CsCl-type RuSi, Mn substitutional on Ru (Mn_Ru), 1 in 16 by GGA-PBEsol -> substitution energy 0.39 eV
MgHfPt2Bi2 intermetallic in Fdd2, no. 43, Zr substitutional on Hf (Zr_Hf), 1 in 4 by SOGGA (remark: doubtful: it includes the strain energy of another functional's geometry) -> substitution energy -0.21 eV